Computed values

Within SevenNet-0+D3(BJ) (machine-learned potential), ordered GaTe0.25Se0.75 (space group Cm) is found to have a Hill shear modulus of 14.93 GPa, a polycrystalline Young's modulus (Hill) of 38.49 GPa, a maximum zone-centre phonon frequency ω_max of the modelled cell of 279.1 cm^-1, an energy relative to the Pm ordering of -6.073 meV atom⁻¹ and a Voigt-Reuss-Hill Poisson ratio ν_VRH of 0.289.
Co2Ni2Cu (space group R3m) was studied in MACE-MPA-0 (machine-learned potential), where its Hill shear modulus equals 89.39 GPa, its polycrystalline Young's modulus (Hill) equals 231.4 GPa, its second-order elastic constant C11 equals 339.6 GPa, its second-order elastic constant C12 equals 133.9 GPa, its second-order elastic constant C13 equals 97.43 GPa and its second-order elastic constant C33 equals 353.1 GPa.
Within MACE-MPA-0 (machine-learned potential), NbPt2Al5 (space group I4/mmm) is found to have a Hill shear modulus of 66.89 GPa, a polycrystalline Young's modulus (Hill) of 173.2 GPa, a second-order elastic constant C11 of 198.2 GPa, a second-order elastic constant C12 of 95.54 GPa, a second-order elastic constant C13 of 109.2 GPa and a second-order elastic constant C33 of 255.5 GPa.
MnCo4Fe4 (space group I4/mmm) was studied in MACE-MPA-0 (machine-learned potential), where its Hill shear modulus equals 51.59 GPa, its polycrystalline Young's modulus (Hill) equals 136.1 GPa, its second-order elastic constant C11 equals 256.8 GPa, its second-order elastic constant C12 equals 18.48 GPa, its second-order elastic constant C13 equals 95.66 GPa and its second-order elastic constant C33 equals 198.3 GPa.
PbSn2HgS4 (space group P2/m) was studied in PET-OMAD-S (machine-learned potential), where its Hill shear modulus equals 16.61 GPa, its polycrystalline Young's modulus (Hill) equals 45.70 GPa, its Voigt-Reuss-Hill Poisson ratio ν_VRH equals 0.376, its aggregate compressional wave velocity V_P equals 3.475 km/s, its transverse acoustic velocity v_T in polycrystalline form equals 1.551 km/s and its Debye temperature derived from elastic moduli equals 182.5 K.
Cu4AgSn (space group C2/m) was studied in PET-MAD-S 1.6 (machine-learned potential) (remark: doubtful: it relaxed to a cell whose proportions differ from the given one's by over 8%), where its Hill shear modulus equals 35.84 GPa, its polycrystalline Young's modulus (Hill) equals 97.22 GPa, its Voigt-Reuss-Hill Poisson ratio ν_VRH equals 0.356, its aggregate compressional wave velocity V_P equals 4.135 km/s, its transverse acoustic velocity v_T in polycrystalline form equals 1.954 km/s and its Debye temperature derived from elastic moduli equals 270.5 K.
ReSTe (space group F-43m) was studied in PBEsol, where its Hill shear modulus equals 46.51 GPa, its polycrystalline Young's modulus (Hill) equals 117.2 GPa, its second-order elastic constant C11 equals 134.7 GPa, its second-order elastic constant C12 equals 54.32 GPa, its second-order elastic constant C44 equals 51.28 GPa and its Voigt-Reuss-Hill Poisson ratio ν_VRH equals 0.259.
PtIrCu2Al6 (space group P3m1) was studied in MACE-MPA-0 (machine-learned potential), where its Hill shear modulus equals 69.30 GPa, its polycrystalline Young's modulus (Hill) equals 177.5 GPa, its second-order elastic constant C11 equals 213.8 GPa, its second-order elastic constant C12 equals 85.24 GPa, its second-order elastic constant C13 equals 82.62 GPa and its second-order elastic constant C33 equals 297.2 GPa.